anatase titanium dioxide, +2% uniaxial strain along [001], other dimensions held | PET-OMAD-S (machine-learned potential) | lowest optical phonon at the zone centre (negative if imaginary): 118.7 cm⁻¹
Ga₃AsSb₂ (Imm2) | PBEsol | lowest optical phonon at the zone centre (negative if imaginary): 53.00 cm⁻¹
ordered Ga₀.₂₅Al₀.₇₅N (P3m1) | PBEsol | lowest optical phonon at the zone centre (negative if imaginary): 129.7 cm⁻¹ | mean electronic relative permittivity: 4.837 | long-wavelength refractive index (mean over directions): 2.199 | birefringence (extraordinary less ordinary index): 0.045
Hf₄PtSi₃ (Pm) | MACE-MPA-0 (machine-learned potential) | lowest optical phonon at the zone centre (negative if imaginary): 78.54 cm⁻¹
Rb₅AuSb₂ (R3̄m) | MACE-MPA-0 (machine-learned potential) | lowest optical phonon at the zone centre (negative if imaginary): 31.86 cm⁻¹
ordered Cd₀.₅Zn₀.₅Te (P3m1), -1.5% uniaxial strain along [11-20] | PBEsol | lowest optical phonon at the zone centre (negative if imaginary): 31.93 cm⁻¹
ε-iron monosilicide (P2₁3), -1.5% uniaxial strain along [111] | PBEsol | lowest optical phonon at the zone centre (negative if imaginary): 214.0 cm⁻¹
Sr₂CuCrO₄ (P4/mmm) | PET-OMat-S (machine-learned potential) (remark: not the ground state) | lowest optical phonon at the zone centre (negative if imaginary): 115.2 cm⁻¹
ScYN₂ (I4₁/amd) | MACE-MPA-0 (machine-learned potential) | lowest optical phonon at the zone centre (negative if imaginary): 73.87 cm⁻¹
Ga3AlN2P2 (Cmm2), +2.4% biaxial strain in the (001) plane | PBEsol | lowest optical phonon at the zone centre (negative if imaginary): 120.4 cm⁻¹
lithium tantalate (LiTaO₃) (R3̄c) | PBE | lowest optical phonon at the zone centre (negative if imaginary): -159.4 cm⁻¹
In₂Ga₃Sb₂As₃ (Imm2) | PET-OMAD-S (machine-learned potential) | lowest optical phonon at the zone centre (negative if imaginary): 33.65 cm⁻¹
WMoO6 (P4/mmm) | PBE | lowest optical phonon at the zone centre (negative if imaginary): -408.2 cm⁻¹
wurtzite BeS (P63mc), at 5 GPa | PBEsol | lowest optical phonon at the zone centre (negative if imaginary): 153.0 cm⁻¹ | mean electronic relative permittivity: 5.502
L10 AuAg | PBE | lowest optical phonon at the zone centre (negative if imaginary): 89.45 cm⁻¹
olivine lithium iron arsenate | PET-OMat-S (machine-learned potential) (remark: not the ground state) | lowest optical phonon at the zone centre (negative if imaginary): 44.47 cm⁻¹
ordered VCl₁.₅Br₁.₅, 2D slab, on the lattice of Ti2Cl3Br3 | PET-OMat-S (machine-learned potential) | lowest optical phonon at the zone centre (negative if imaginary): 67.47 cm⁻¹
2H-chromium diselenide, -2% biaxial strain in the (0001) plane | LDA | lowest optical phonon at the zone centre (negative if imaginary): 27.27 cm⁻¹
sodium niobate (NaNbO₃) (Amm2) | PBEsol | lowest optical phonon at the zone centre (negative if imaginary): 54.55 cm⁻¹ | mean electronic relative permittivity: 5.349 | long-wavelength refractive index (mean over directions): 2.313
Cu₂MgWO₆ (R3) | PET-OMat-S (machine-learned potential) | lowest optical phonon at the zone centre (negative if imaginary): -100.7 cm⁻¹
TaSiCSn (Pmm2) | PET-OMat-S (machine-learned potential) | lowest optical phonon at the zone centre (negative if imaginary): 66.17 cm⁻¹
ordered Sn₀.₆₂₅Si₀.₃₇₅ (P4̄3m) | GFN1-xTB (tight binding) | lowest optical phonon at the zone centre (negative if imaginary): -25.32 cm⁻¹
GaAlAsSb (R3m) | PBE | lowest optical phonon at the zone centre (negative if imaginary): 55.96 cm⁻¹
MoAl₂ (I4/mmm) | PBE | lowest optical phonon at the zone centre (negative if imaginary): 241.6 cm⁻¹